Simulation summary

Be4(BO4)(PO4) [I-4] by DFT-r2SCAN → magnetic moment 0.00 μB per atom
KZnSb [P-6m2] by HSEsol → magnetic moment 0.00 μB per atom
CaGdBi [P6_3/mmc] by DFT-PBE → magnetic moment 0.00 μB per atom
Cs4NiO2Br3 [P-1] by r2SCAN+U (remark: the magnetic order is undecided) → magnetic moment 0.10 μB per atom
MnCo3N [P4/mmm] by DFT-r2SCAN → magnetic moment 1.70 μB per atom
FeBrF2 [P4_2/mnm] by r2SCAN+U → magnetic moment 0.00 μB per atom
Cd2Cr3RhSe8 [C2/c] by DFT-r2SCAN → magnetic moment 0.64 μB per atom
Ba2SrAg3Sb3 [P6_322] by r2SCAN+rVV10 → magnetic moment 0.00 μB per atom
CsWOF5 [Cm] by r2SCAN+rVV10 → magnetic moment 0.00 μB per atom
Ni3Bi2S2 [Pmmn] by DFT-r2SCAN → magnetic moment 0.00 μB per atom
BaSiB2O6 [P212121] by DFT-r2SCAN → magnetic moment 0.00 μB per atom
InPaO4 [I4_1/amd] by DFT-r2SCAN → magnetic moment 0.00 μB per atom
RbVN2 [Cmce] by DFT-r2SCAN → magnetic moment 0.00 μB per atom
PtThF6 [I41/a] by r2SCAN+rVV10 → magnetic moment 0.00 μB per atom
CsNb3S6 [P6_3/mcm] by DFT-r2SCAN → magnetic moment 0.07 μB per atom
Cs3HoTe3 [C2/m] by DFT-PBE (remark: 4f moments left out) → magnetic moment 0.00 μB per atom
A15 Ti3Pt by DFT-r2SCAN → magnetic moment 0.12 μB per atom
LuAsO3 [R-3] by DFT-PBE → magnetic moment 0.00 μB per atom
TiW4 [I4/mmm] by DFT-PBE → magnetic moment 0.00 μB per atom
ilmenite-type LiAsO3 by DFT-HSE06 → magnetic moment 0.00 μB per atom
CsLaCd2Te4 [P3m1] by DFT-r2SCAN → magnetic moment 0.00 μB per atom
Ta10W5Re3Sn2 [R-3m] by DFT-r2SCAN → magnetic moment 0.00 μB per atom
V2OF5 [P1] by r2SCAN+rVV10 (remark: the magnetic order is undecided) → magnetic moment 0.00 μB per atom
NaLiCl2 [P4_12_12] by DFT-r2SCAN → magnetic moment 0.00 μB per atom